First-principles data

Calculations on ZnBe2Te3 [I-4m2] with r2SCAN meta-GGA yield a volume of 24.6 Å³/atom.